First-principles data

P63mc InN(10-10) on C2/c SrSiO3(100), fit 2 by r2SCAN+rVV10 -> work of separation per unit area 1.18 J/m^2, shortest interatomic distance across the interface 2.10 angstrom, interface dipole barrier 1.42 eV
BaPd(010)/GaP(110) Schottky contact by r2SCAN+rVV10 with HSE06 band edges (remark: this method failed a lab check: a barrier's change between two metals on one substrate) -> n-type SBH 1.18 eV, p-type SBH 1.04 eV